MgCd2Zn5Se8 in P3m1
functional: DFT (PBEsol)
hole mass (harmonic mean over directions): 0.322 m_e

monoclinic PtSnS4 in #12, biaxially strained by +3% in the (001) plane, cell otherwise fixed
functional: PBE+D3(BJ)
remark: doubtful
hole mass (harmonic mean over directions): 0.760 m_e

monoclinic HfSi5N8 in #6
functional: GLLB-SC
hole mass (harmonic mean over directions): 1.349 m_e

rock-salt LiF, ε_[001] = +1.6%, uniaxial
functional: DFT-LDA
hole mass (harmonic mean over directions): 2.307 m_e
energy relative to the unstrained cell: 0.520 meV/atom
uniaxial stress, positive in tension: 2.033 GPa

In3GaP4 in Pmm2
functional: DFT (PBEsol)
hole mass (harmonic mean over directions): 0.138 m_e

orthorhombic Ge3Si11 in #44, ε_[100] = +3%, uniaxial
functional: r2SCAN meta-GGA
hole mass (harmonic mean over directions): 0.200 m_e
energy relative to the unstrained cell: 9.243 meV/atom
uniaxial stress, positive in tension: 4.739 GPa

rhombohedral ZnMg6S7 in #166
functional: PW91
hole mass (harmonic mean over directions): 0.896 m_e

tetragonal TiSnPb2O6 in #99
functional: PBEsol+U
hole mass (harmonic mean over directions): 0.629 m_e

Ga4Se3S in P3m1, +1% biaxial strain in the (0001) plane
functional: optB86b-vdW
hole mass (harmonic mean over directions): 0.211 m_e

rhombohedral Al2InSc2N5 in #166
functional: DFT (PBE)
hole mass (harmonic mean over directions): 0.622 m_e

Mo2S3Se, 2D sheet
functional: vdW-DF-cx
hole mass (harmonic mean over directions): 0.610 m_e

LaTaO4 in P-4m2
functional: DFT-LDA
hole mass (harmonic mean over directions): 3.666 m_e

tetragonal Li4AsH in #88, -2.25% strain along [001], no Poisson relaxation
functional: DFT (PBEsol)
hole mass (harmonic mean over directions): 1.009 m_e
energy relative to the unstrained cell: 1.708 meV/atom
uniaxial stress, positive in tension: -1.672 GPa

orthorhombic Sn2PbBaO6 in #38, under biaxial strain of +2% in the (001) plane
functional: DFT (PBE)
remark: doubtful
hole mass (harmonic mean over directions): 1.500 m_e

trigonal Nb2MgBa3O9 in #164, under 10 GPa
functional: optB86b-vdW
hole mass (harmonic mean over directions): 1.230 m_e

cubic PbHfLaNaO6 in #216
functional: DFT (PBE)
remark: doubtful
hole mass (harmonic mean over directions): 1.531 m_e

InSe, sheet, +1% biaxial strain in its plane
functional: DFT-LDA
remark: doubtful
hole mass (harmonic mean over directions): 3.114 m_e

tetragonal ZnHgSiSe2S2 in #81
functional: PBE+D3(BJ)
hole mass (harmonic mean over directions): 0.583 m_e

rhombohedral GaZnYO4 in #160, under biaxial strain of +1.6% in the (10-10) plane
functional: DFT (PBE)
remark: doubtful
hole mass (harmonic mean over directions): 1.680 m_e

monoclinic SnSiO4 in #12
functional: r2SCAN meta-GGA
remark: doubtful
hole mass (harmonic mean over directions): 3.410 m_e

orthorhombic ZrGeO4 in #59
functional: DFT-LDA
hole mass (harmonic mean over directions): 1.425 m_e

rhombohedral Mg2AsI in #160
functional: vdW-DF
hole mass (harmonic mean over directions): 0.356 m_e
shear modulus (Hill average): 7.66 GPa
Young's modulus (Hill average): 20.69 GPa
elastic constant C11: 52.84 GPa
elastic constant C12: 25.54 GPa

InBi2SbSe6, 2D sheet
functional: DFT (PBE)
hole mass (harmonic mean over directions): 0.734 m_e

monoclinic BiCuBr2I2 in #10, under 6 GPa
functional: r²SCAN+rVV10
remark: doubtful
hole mass (harmonic mean over directions): 0.764 m_e

delafossite ScCuO2 in R-3m, at 4.5 GPa
functional: r2SCAN meta-GGA
remark: doubtful
hole mass (harmonic mean over directions): 0.947 m_e

CrSBr, sheet
functional: DFT (PBEsol)
hole mass (harmonic mean over directions): 0.369 m_e
largest spin moment on one atom: 2.677 μB

BaSi6N8 in Imm2
functional: DFT (PBE)
hole mass (harmonic mean over directions): 1.751 m_e

monoclinic YGaN2 in #8
functional: DFT (PBE)
hole mass (harmonic mean over directions): 1.819 m_e

trigonal Ba2OTe in #156
functional: DFT (PBE)
remark: doubtful
hole mass (harmonic mean over directions): 1.321 m_e

tetragonal HfAl2SrO6 in #123
functional: r²SCAN+rVV10
remark: doubtful
hole mass (harmonic mean over directions): 1.736 m_e

cubic Li7KO4 in #215
functional: DFT (PBE)
hole mass (harmonic mean over directions): 3.403 m_e

trigonal InBN2 in #156
functional: DFT (PBEsol)
hole mass (harmonic mean over directions): 0.282 m_e